Computed values

Within r2SCAN with semicore states, an O atom (bonded to 3 Ga at 1.83 to 1.94 Å) in Ga2O3 in the amorphous state (pristine structure from quench run 3) (remark: such values missed their lab check; a learned potential made the glass) is found to have a C_Q (e²qQ/h) of ¹⁷O of 6.35 MHz.
the isolated neutral Sc–Ba diatomic system (lowest potential curve found, separated-atom asymptote set to zero) was studied in scalar-relativistic LDA (remark: not checked against measurements), where its energy relative to the separated atoms at R = 1.2 Å equals 79.63 eV, its energy relative to the separated atoms at R = 1.3 Å equals 54.39 eV, its energy relative to the separated atoms at R = 1.4 Å equals 37.54 eV, its energy relative to the separated atoms at R = 1.5 Å equals 25.44 eV, its energy relative to the separated atoms at R = 1.6 Å equals 17.07 eV and its energy relative to the separated atoms at R = 1.8 Å equals 7.204 eV.
the gas-phase dissociation InMe3(PH3)⁻ (in loosely held pieces) → InMe3⁻ + PH3 was studied in ωB97M-V//ωB97X-D3(BJ) (remark: not checked against measurements), where its energy change on dissociation at 0 K equals 0.12 eV.
oxygen vacancy in 1:3:6 amorphous In-Ga-Zn oxide (In:Ga:Zn cation ratio) (EF at the CBM, referenced to ½O2) was studied in HISS (remark: a learned potential made the glass; not checked against measurements), where its spread (σ) between samples of the formation energy at the lowest-energy site, charge state +2 equals 0.28 eV and its spread (σ) between samples of the formation energy at the lowest-energy site, charge state 0 equals 0.20 eV.
Within ωB97X-D3(BJ), gaseous Zr(MeCp)2Me(OMe)⁻ (doublet, anion of: methoxo(methyl)bis(methylcyclopentadienyl)zirconium) (remark: the ion is at best metastable) is found to have a Hirshfeld charge of the zirconium atom of 0.44 e, a least positive Hirshfeld charge on one methylcyclopentadienyl ligand of -0.37 e, a most positive Hirshfeld charge on one methylcyclopentadienyl ligand of -0.36 e, a net Hirshfeld charge on the Me ligand of -0.35 e, a Hirshfeld partial charge on the methoxido ligand of -0.37 e and a Hirshfeld atomic spin population of zirconium of 0.56.
Within HSE06 on r2SCAN geometries, an O atom (bonded to 2 In and 2 Ga; 2.50 Å from the defect) at an O vacancy holding one H (charge +1; as H on metal; the missing O was bonded to 1 In and 3 Ga; nearest metals Ga at 2.0 Å, In at 2.3 Å, Ga at 2.4 Å, Ga at 2.9 Å and In at 3.6 Å) in amorphous In-Ga-O with In:Ga = 1:5 (remark: such values missed their lab check; a learned potential made the glass) is found to have a C_Q (e²qQ/h) of ¹⁷O of -2.73 MHz.
Within ωB97X-D3(BJ), gaseous BH⁻ (doublet, anion of: boron monohydride) (remark: more diffuse functions might bind the anion more) is found to have a B–H separation of 1.258 Å.
Within RPBE ΔSCF on r2SCAN+rVV10 geometries, a surface Mo atom (bonded to 10 Mo, and to N and Hf of the adsorbate; 0.1 Å above the adsorbate-free surface's top heavy atom) beside intact adsorbed Hf(NMe2)4 on bare Mo(110) (coverage 0.89 per nm²) (remark: its lab check passed, but had no case like this) is found to have a Mo 3d5/2 core-level binding energy relative to EF (calibrated against one experimental peak) of 227.70 eV and a Mo 3d5/2 relative binding energy (substrate line set to zero) of -0.20 eV.
A surface O atom (bonded to H and Si, and to Hf of the adsorbate; 0.1 Å below the adsorbate-free surface's top heavy atom) beside the adsorbed product of the step O-Hf(NEtMe)3* + H → O-Hf(NEtMe)2* + HNEtMe (earlier: Hf(NEtMe)4 binds at O-H and loses NEtMe as HNEtMe) on α-cristobalite SiO2(101) with 4.9 single silanols per nm² (coverage 0.61 per nm²) was studied in r2SCAN ΔSCF on r2SCAN+rVV10 geometries (remark: its lab check passed, but had no case like this; the product may have lower forms; less sure, as electrons probably drifted into a level that the hole pulls down), where its O 1s core-electron binding energy (CEBE) from the adsorbate-free substrate's vacuum level on a scale anchored to one measured line equals 539.04 eV, its O 1s relative binding energy (substrate line set to zero) equals 1.07 eV and its ΔBE_final(O 1s) vs. substrate peak equals -0.10 eV.
aluminum solute at the Σ11[1-10](113) symmetrical tilt grain boundary in face-centered cubic iridium (substitutional at an Ir site 1.3 Å from the GB plane, one solute per 0.86 nm²) was studied in r2SCAN meta-GGA (remark: this method missed its lab check), where its energy of the segregated solute minus that of the solute on a substitutional site in bulk Ir equals -0.21 eV.
the gas-phase dissociative electron attachment e⁻ + Al(SiMe3)Cl → AlCl + SiMe3⁻ was studied in PBE0-D3(BJ)//ωB97X-D3(BJ) (remark: not checked against measurements), where its Eth (thermochemical, 0 K) equals 0.50 eV.
the gas-phase DEA process e⁻ + Mo(PF3) → Mo + PF3⁻ was studied in CCSD(T)//ωB97X-D3(BJ) (remark: not checked against measurements; a ground state's spin is unsure), where its Eth (thermochemical, 0 K) equals 0.52 eV.
Within r2SCAN meta-GGA, an isolated Cu adatom on an (110)-oriented fcc Cu surface (bigger slab supercell, 160 atomic sites, without reconstruction) (remark: this method missed its lab check) is found to have a diffusion barrier Em along [-110] of 0.30 eV and a migration energy perpendicular to [-110] of 0.35 eV.
the H⁻ + CF2I⁺ ion-pair channel of gas-phase CHF2I under electron impact was studied in B2GP-PLYP-D3(BJ)//ωB97X-D3(BJ) (remark: not checked against measurements), where its Eth (thermochemical, 0 K) equals 11.66 eV.
An In atom (with a share of the trapped electrons; neighbours O at 2.07, 2.09, 2.09 and 2.31 Å; nearest metal Ga at 2.79 Å; 1.86 Å from the defect) at an O vacancy (charge 0; the missing O was bonded to 3 In and 1 Ga; nearest metals Ga at 1.6 Å, In at 1.9 Å, In at 2.4 Å, In at 2.5 Å and In at 3.7 Å) in amorphous In-Ga-O with In:Ga = 3:1 was studied in HSE06 on r2SCAN geometries (remark: such values missed their lab check, which had only other elements; a learned potential made the glass), where its ¹¹⁵In quadrupolar coupling constant C_Q equals 193 MHz and its quadrupolar asymmetry parameter ηQ equals 0.24.
titanium on the gallium site with added hydrogen near the interface of a-HfO2 on a-InGa3Zn2O8 (3.0 Å into the a-InGa3Zn2O8 from interface 1) was studied in r2SCAN meta-GGA (remark: one site in one model; includes a wider rearrangement of the stack; not checked against measurements), where its Eb(H) referenced to H interstitial 4.9 Å inside a-InGa3Zn2O8, bound > 0, EF = EV of a-InGa3Zn2O8 equals 0.05 eV, its H dissociation energy to interstitial H 4.9 Å into a-InGa3Zn2O8, EF at mid-gap of a-InGa3Zn2O8 equals 0.05 eV and its Eb (positive if bound) vs. interstitial H 4.9 Å into amorphous InGa3Zn2O8, EF at the conduction band minimum of amorphous InGa3Zn2O8 equals 0.05 eV.